Formula & System & Theory & Remark & q$_{Bader}$(In) with the core hole (hole charge included) [e] \\
\hline
hydroxylated bixbyite In2O3(111), with 3.4 bridging OH per nm² & surface In atom (bonded to 5 O; 1.5 Å below the adsorbate-free surface's top heavy atom) beside the adsorbed product of the step O-H* + Hf(NEtMe)4 → O-Hf(NEtMe)3* + HNEtMe, coverage 0.56 per nm² & r2SCAN on r2SCAN+rVV10 geometries & the product may have lower forms; less sure, as electrons probably drifted into a level that the hole pulls down & 2.25 \\